First-principles data

## Pb3Sn2SeTe4(110) [I4/mmm], 9.5 Å thick
HISS results
CBM depth below vacuum: 3.72 eV

## FrLiHgSe2 [I-4m2]
PET-MAD-S 1.6 (machine-learned potential) results
bulk modulus B0: 25 GPa

## TaW2Mo4 [I4mm], (110) surface, 4.5 Å film
HSE06 hybrid DFT results
density of states N(E) averaged over approximately EF ± 0.2 eV: 0.891 states/eV per atom

## BaRh2In5, (010) film, about 8 Å thick (on the ordered crystal's own axes), with Ga for the outermost In
r2SCAN meta-GGA results
workfunction: 3.88 eV

## Ti4AuAg [P4/mmm], neutral Au vacancy, 24-atom cell
r2SCAN meta-GGA results
density of states N(E) averaged over approximately EF ± 0.4 eV: 0.764 states/eV per atom

## Ti2In2AgAl3 [Pmmm]
vdW-DF-C09 results
density of states N(E) averaged over approximately EF ± 0.4 eV: 0.424 states/eV per atom

## calcium monoaluminate(010) [P2_1/m], 7.5 Å thick
PET-OMat-S (machine-learned potential) results
specific surface energy: 0.89 J/m2

## Rb2N3I(100) [P4/mbm], 12.4 Å thick
r2SCAN meta-GGA results
calculated Eg^dir: 4.586 eV